{"formula": "orthorhombic bismuth(III) selenide", "sg": "Pnma", "xc": "strained cells' stresses (r²SCAN+rVV10)", "longitudinal (P-wave) modulus fed into AMSET [GPa]": 50}
{"formula": "monoclinic HgBe₂Te₃", "sg": "Cc", "xc": "strained cells' stresses (r²SCAN)", "longitudinal (P-wave) modulus fed into AMSET [GPa]": 91}
{"formula": "rhombohedral CaAl₂Sb₂O₇", "sg": "R3̄", "case": "temperature: 900, bands: hse06, carriers: electrons, doping: 19", "xc": "strained cells' stresses (r²SCAN)", "longitudinal (P-wave) modulus fed into AMSET [GPa]": 118}
{"formula": "tetragonal Ba₃Hf₂O₇", "sg": "I4/mmm", "xc": "strained cells' stresses (r²SCAN)", "longitudinal (P-wave) modulus fed into AMSET [GPa]": 234}